Computed values

Q³ α-cristobalite SiO2(101) surface (4.9 SiOH nm⁻²), band of the O-H stretch of hydrogen-bonded OH bonded to Si (2 modes per cell) at the reacting site before the step Hf-O-H* + AlMe3 → Hf-O-AlMe2* + CH4 (earlier: HfCl4 binds at O-H and loses Cl as HCl, then H2O replaces the grafted group's Cl with OH, releasing HCl (three times)), 1.6 nm² supercell; GGA-PBEsol (remark: not checked against measurements; rough, from few k-points); I_IR per cell (in-plane, x + y): 3500 km/mol